First-principles data

[GGA-PBEsol] MgPb3Se3Te (R3m): volume = 30.4 Å³/atom
[GGA-PBEsol] ordered K₀.₅Rb₀.₅NaSe (P4mm): volume = 29.5 Å³/atom